{"formula": "MnPtBe4", "sg": "No. 216", "xc": "r²SCAN", "largest atomic moment [μB]": 3.72, "magnetisation [T]": 0.00, "size of the spin polarisation at Fermi level [%]": 0.0, "lead of parallel spins over the best other order [meV per magnetic atom]": -171}
{"formula": "Tl2AlF5", "sg": "No. 123", "xc": "r2SCAN+rVV10", "formation energy [eV per atom]": -2.9}
{"formula": "tetraphosphorus nonaoxide", "sg": "No. 166", "xc": "r2SCAN+D4", "computed least direct gap [eV]": 5.94}
{"formula": "La2Co17", "sg": "No. 166", "xc": "PBE", "formation energy [eV per atom]": 0.0}
{"formula": "Hf9Ta3Re2", "sg": "P63/mmc", "xc": "PBEsol", "density [g/cm³]": 14.88, "states at Fermi level [per eV per atom]": 0.94}
{"formula": "YbPdCu4", "sg": "No. 216", "xc": "r²SCAN", "shear modulus [GPa]": 53, "Young's modulus [GPa]": 138}
{"formula": "CsCuO", "sg": "Cmcm", "xc": "r2SCAN+rVV10", "density [g/cm³]": 4.67, "energy above competing phases [meV/atom]": -48, "cohesive energy [eV/atom]": 3.68}
{"formula": "alpha-vanadium pentoxide", "xc": "r²SCAN", "bulk modulus [GPa]": 65, "measured": "bulk modulus = 50 GPa"}
{"formula": "SrCaCu", "sg": "No. 11", "xc": "r²SCAN", "formation energy [eV per atom]": -0.1}
{"formula": "Pm2Y2S3F2", "sg": "R-3m", "xc": "r2SCAN+rVV10", "density [g/cm³]": 5.73, "states at Fermi level [per eV per atom]": 0.376}
{"formula": "EuIn2O4", "sg": "No. 227", "xc": "r2SCAN+rVV10", "density [g/cm³]": 7.10, "cohesive energy [eV/atom]": 4.99}
{"formula": "KNi4Be2As2", "sg": "No. 123", "xc": "r²SCAN", "volume [Å³ per atom]": 15}
{"formula": "AcBiNi2O6", "sg": "R3", "xc": "r2SCAN+U", "formation energy [eV per atom]": -1.8}
{"formula": "RbCdAs", "sg": "No. 194", "xc": "r²SCAN", "magnetic moment [μB per atom]": 0.0}
{"formula": "beta-Ge3N4", "sg": "P63/m", "xc": "HSE06", "computed band gap [eV]": 3.7}
{"formula": "(SBr3)(BBr4)", "sg": "No. 7", "xc": "r2SCAN+rVV10", "formation energy [eV per atom]": -0.2}
{"formula": "Tm5AuN3", "sg": "No. 123", "xc": "r²SCAN", "volume [Å³ per atom]": 17}
{"formula": "AcAgO2", "sg": "No. 166", "xc": "r2SCANh", "computed least direct gap [eV]": 3.96, "computed band gap with spin-orbit coupling [eV]": 3.51, "density [g/cm³]": 7.20, "energy above competing phases [meV/atom]": 22}
{"formula": "Co2FeCl7", "sg": "No. 1", "xc": "r2SCAN+U", "magnetic moment [μB per atom]": 0.0}
{"formula": "CaMoO3(SeO3)", "sg": "No. 143", "xc": "r2SCAN+U", "computed band gap [eV]": 3.1}
{"formula": "Sr2ScTaO6", "sg": "No. 87", "xc": "r²SCAN", "volume [Å³ per atom]": 13}
{"formula": "CdZn2Se3", "sg": "No. 36", "xc": "r2SCAN+rVV10", "computed band gap [eV]": 1.6}
{"formula": "PrPt", "sg": "No. 63", "xc": "r²SCAN", "volume [Å³ per atom]": 25}
{"formula": "Na5AuSb2", "sg": "No. 51", "xc": "HSE06", "computed band gap [eV]": 0.3}